Compound & System & Method & Remark & (-1/-2) charge transition level above the VBM of 4H-SiC [eV] & Thermodynamic charge-transition level ε(-1/-2) below the conduction-band minimum of 4H-SiC [eV] & E$_t$ − E$_v$ (-1/-2), a-SiO$_2$ [eV] & Energy from the -1/-2 transition level up to the amorphous SiO$_2$ CBM [eV] \\
\hline
near-interface oxygen vacancy at SiO$_2$/4H-SiC(11$\bar{2}$0) & within a-SiO$_2$, 1.7 Å beyond interface 2, first shell of 2 Si & HSE06 hybrid DFT & one site in one model; one charge is only metastable; the carrier is trapped on other atoms nearby; the defect moves or rebonds away from this site; this method missed its lab check & 3.73 & -0.60 & 5.88 & 1.60 \\